Simulation summary

compound	symmetry	system	functional	remark	result
MgO	-	Mn replacing Mg, net magnetization 3 μB (q = +2), 4 μB (q = +1)	DD-r2SCAN	such values missed their lab check	PL FWHM (0 K, electron capture, initial charge +2) 0.81 eV
TiO2:V (anatase, 4 V in place of Ti plus 1 vacant Ti site per 16 f.u.)	-	relaxed to zero stress, lowest-energy configuration sampled, SG C2	HSE06 on r2SCAN+rVV10 geometries	not checked against measurements	calculated Eg 3.25 eV
rhombohedral BaTiO3	-	Pt replacing Ba	HSE06	-	PL FWHM (300 K, electron capture, initial charge +1) 0.70 eV
solid Cr(C8H13O3)3 (C8H13O3 has SMILES CC([O-])=CC(=O)OC(C)(C)C)	-	hypothetical molecular crystal, P21/c, primitive cell containing 4 f.u., structure prototype: the Fe analog	r2SCAN+rVV10//rev-vdW-DF2	the same calculation in rev-vdW-DF2 missed its lab check on differences between like compounds	ΔE_sub (static, no vibrations) 169.5 kJ mol⁻¹; enthalpy of sublimation at 298 K, estimated as the static sublimation energy minus 2RT 164.6 kJ mol⁻¹
In2O3 (Ia-3) with Ge on 1.56% of the In sites (4.8×10²⁰ cm⁻³)	-	periodic array of neutral dopants, site beside 6 O, at the undoped r2SCAN lattice, site symmetry -3, no spin-orbit coupling	r²SCAN	not checked against measurements; another form is close in energy, and other methods may prefer it	rigid-band EF − E_CBM of the pure host at equal electron concentration 0.845 eV; electronic density of states at EF from the undoped band structure, rigidly filled with the same number of conduction electrons 1.1e+21 per eV per cm³
Ti(CH3)2Cp2 adsorbed on Si-terminated C54-TiSi2(111) precovered with 8.8 Cl per nm²	-	surface cell area 1.82 nm²	rev-vdW-DF2	the surface itself rearranges; the layer rearranges into a lower form than its reference; may include a further rebuilding of the surface	nearest-neighbour C_ads–Si_surf distance 2.01 Å; largest Ti-C bond length inside the adsorbate 2.65 Å; r_max(C–C), adsorbate-internal bonds 1.43 Å
PtSi	No. 62	cleavage along the (001) plane, MnP-type, b < a < c, cleaved between atomic layers 0.98 Å apart, both faces Si-terminated	r²SCAN	in r2SCAN the structure is unstable, or nearly so, even before it's strained	normal traction Tn at rigid opening δ = 0.15 Å 15.5 GPa; normal traction Tn at rigid opening δ = 0.3 Å 23.5 GPa; normal traction Tn at rigid opening δ = 0.45 Å 26.4 GPa; normal traction Tn at rigid opening δ = 0.52 Å 26.6 GPa; normal traction Tn at rigid opening δ = 0.6 Å 26.3 GPa; normal traction Tn at rigid opening δ = 0.8 Å 23.3 GPa
bixbyite Dy2O3	-	Ag interstitial	DD-RSH-CAM	-	nearest-neighbour distance dNN of Ag (neighbour: O), charge +3 2.20 Å; nearest-neighbour distance dNN of Ag (neighbour: O), charge +2 2.19 Å; nearest-neighbour distance dNN of Ag (neighbour: O), charge +1 2.35 Å
glassy GeS2	-	reaction S-S + HCl → S-Cl + H-S of one molecule with one S-S bond, typical homopolar bond of 2.06 Å, target S with 1 S and 1 Ge neighbours, departing S with 1 S and 1 Ge neighbours, making 94° with the bond	transition-state theory on r2SCAN+rVV10	not checked against measurements; a learned potential made the glass; no tunnelling or back reaction	log₁₀ A (pre-exponential factor A in s⁻¹, with zero-point correction, 25 °C) 11.7; log10(k/s⁻¹) at 400 °C, with the molecule already next to the bond -2.9; decadic logarithm of the rate in s⁻¹, normalised per bond, with the dissolved molecules in equilibrium with 1 bar of gas at 400 °C -6.7; log₁₀ A (pre-exponential factor A in s⁻¹, with zero-point correction, 400 °C) 11.8; log10(k/s⁻¹) at 900 °C, with the molecule already next to the bond 3.4; decadic logarithm of the rate in s⁻¹, normalised per bond, with the dissolved molecules in equilibrium with 1 bar of gas at 900 °C -1.2
insertion channel of the gas-phase GeH2 + SiH2Cl2 reaction leading to GeH2ClSiH2Cl	-	-	transition-state theory with Eckart tunneling on PW6B95-D3(BJ)//ωB97X-D3(BJ)	the same calculation in ωB97M-V missed its lab check on rates; may be far slower at low pressure	log10 k at 100 °C (high-pressure limit, k in cm³ molecule⁻¹ s⁻¹) -14.0; log10 k at 200 °C (high-pressure limit, k in cm³ molecule⁻¹ s⁻¹) -13.9; log10 k at 300 °C (high-pressure limit, k in cm³ molecule⁻¹ s⁻¹) -13.8; log10 k at 400 °C (high-pressure limit, k in cm³ molecule⁻¹ s⁻¹) -13.7
PF3 adsorbed on Mo/Si-terminated tetragonal MoSi2(110)	-	-	optB88-vdW//rev-vdW-DF2	the same calculation in rev-vdW-DF2 missed its lab check on binding energies	harmonic Gibbs free energy of adsorption at 10 Pa and 200 °C -0.47 eV; harmonic Gibbs free energy of adsorption at 10 Pa and 300 °C -0.22 eV; harmonic Gibbs free energy of adsorption at 10 Pa and 400 °C 0.02 eV
Ga-Zn-O in the amorphous phase (Ga:Zn at. ratio 2:1)	-	O atom (bonded to 2 Ga and 1 Zn; 3.41 Å from the defect) at interstitial H (charge -1; as a hydroxyl; nearest metals Zn at 2.3 Å, Ga at 2.5 Å, Ga at 3.1 Å, Zn at 3.4 Å and Ga at 3.4 Å)	LAK on r2SCAN geometries	such values missed their lab check; a learned potential made the glass; metals trap two of the electrons	¹⁷O NMR quadrupolar coupling parameter C_Q 4.02 MHz
a single Fe adatom at a B step (with a triangular microfacet) of Hf(0001)	-	-	RPBE	the same calculation in r2SCAN+rVV10 missed its lab check on barriers; the adatom is metastable, as it's lower once it enters or rearranges the surface; functionals disagree on its spin	terrace hopping barrier, upper terrace 0.105 eV; step-edge diffusion barrier (hopping along the step's foot) 0.101 eV; Ea for step descent by hopping (initial state at the upper step edge) 1.190 eV; saddle-point energy for hopping down the step relative to the terrace-diffusion saddle point 0.977 eV; step-down diffusion barrier via atomic exchange, relative to the upper-edge site 0.322 eV; saddle-point energy for step descent by exchange relative to the terrace-diffusion saddle point 0.109 eV
TiAl	No. 123	one He atom captured by the Al monovacancy	r²SCAN	not checked against measurements; run without spin, though r2SCAN would give the crystal moments	log10 of the vacancy concentration per host atom required to trap 50% of the He at 100 °C -30.9; log10 of the vacancy concentration per host atom required to trap 50% of the He at 400 °C -17.7; log10 of the vacancy concentration per host atom required to trap 50% of the He at 800 °C -11.5
β-Si3N4(0001) with 6.0 NH2/nm² and 6.0 NH/nm²	-	gain peak (mostly the C-H stretch of CH bonded to two C and Ru) in the infrared difference spectrum (after less before, reacting groups only, field normal to the surface, 20 cm-1 line width) of the step N-H* + RuCp2 → N-Ru(C5H5)* + CpH, cell area 1.5 nm²	r2SCAN+rVV10	not checked against measurements; the product may have lower forms	per-cell gain in infrared absorption intensity, given as that of one equally tall line 4.1 km/mol
In-Ga-Zn oxide (amorphous, 2:1:2 metal atomic ratio)	-	Ga atom (with a share of the trapped electrons; neighbours O at 1.92, 1.94 and 1.97 Å; nearest metal Zn at 2.41 Å; 1.82 Å from the defect) at an O vacancy holding one H (charge -1; as H on metal; the missing O was bonded to 1 In, 1 Ga and 1 Zn; nearest metals Ga at 1.8 Å, Zn at 1.9 Å, Zn at 2.5 Å, In at 2.7 Å and Ga at 3.6 Å)	r²SCAN	a learned potential made the glass; it may ionize in a larger cell; metals trap two of the electrons, and in HSE06 such forms are almost never as stable as charge +1	increase in s-electron count within the atomic sphere relative to the same atom without the defect 0.14
substitutional Co on the Al site at the Σ5(210)[001] symmetric tilt grain boundary of CsCl-type NiAl	-	2.73 at/nm² of solute	r²SCAN	-	d_min(Co-Ni) 2.50 Å; d_min(Co-Al) 2.64 Å; q_Bader(Co solute) -0.28 e; increase in normal expansion over the pure, solute-free grain boundary -0.06 Å
ZnS	F-43m	S on Zn's site at the S core of the 30° Shockley partial, Burgers vector 1/6⟨112⟩, line along ⟨110⟩, glide plane (111), core structure: glide set, unreconstructed, one defect per 15.2 Å of line	HSE06 on r2SCAN geometries	not checked against measurements	0/-1 charge-state transition energy in the bulk crystal, away from the dislocation, referenced to the bulk valence band edge 1.96 eV; -1/-2 charge-state transition energy in the bulk crystal, away from the dislocation, referenced to the bulk valence band edge 2.26 eV
MeOH adsorbed on GaN(0001), with three F for every four top Ga atoms	-	non-dissociative adsorption, θ = 0.95 nm⁻²	r2SCAN+rVV10	the slab has an unscreened polarization field; a bond of the surface opens	Bader charge on the adsorbate (net, positive for electron loss) 0.12 e; ΔE_vac on adsorption -0.26 eV
F⁻-mediated Si–Si scission of Si(OH)3-Si(SiH3)(GeH3)2 (a cluster representing SiGe) in aqueous medium	-	3 additional explicit H₂O, etchant at 1 mol L⁻¹, associative reaction path	ωB97M-V/SMD//B3LYP-D4	this method missed its lab check	Gibbs free energy of the product complex relative to the separated reactants at 25 °C -71.9 kJ mol⁻¹
Re adatom on a free-standing 1H-MoTe2 monolayer with a V_Te2 column vacancy (top and bottom Te of the same column missing)	-	-	rev-vdW-DF2 on r2SCAN+rVV10 geometries	not checked against measurements; the path didn't fully converge; may not be converged; leaving the opening costs more	cross-layer diffusion barrier starting at the landing site 0.40 eV
non-crystalline In2O3	-	O atom (bonded to 4 In; 2.62 Å from the defect) at an O vacancy holding one H (charge +1; as H on metal; the missing O was bonded to 4 In; nearest metals In at 2.3 Å, In at 2.4 Å, In at 2.5 Å, In at 2.5 Å and In at 3.0 Å)	r²SCAN	such values missed their lab check; a learned potential made the glass	¹⁷O NMR quadrupolar coupling parameter C_Q 2.41 MHz; asymmetry parameter of the nuclear quadrupole interaction 0.24
polar orthorhombic HfO2	No. 29	Si replacing Hf paired with Si replacing Hf, charge -2, C1 symmetry, local vibrational mode: the 2nd highest of 7	r²SCAN	its lab check passed, but had no case like this	harmonic wavenumber ν̃ 923 cm⁻¹; harmonic frequency with ³⁰Si replacing ²⁸Si at both Si sites of the defect 916 cm⁻¹; harmonic wavenumber after ¹⁶O → ¹⁸O isotopic substitution of one oxygen atom 1.64 Å from the defect's silicon 910 cm⁻¹
(Be, Zr)-codoped AlN in the rocksalt structure (8.33% and 8.33% of cation sites, respectively)	-	zero external stress, random alloy modelled by one Al40Be4Zr4N48 SQS	LDA	the same calculation in r2SCAN+rVV10 missed its lab check	energy difference from the wurtzite phase, E − E_wurtzite 172.5 meV per formula unit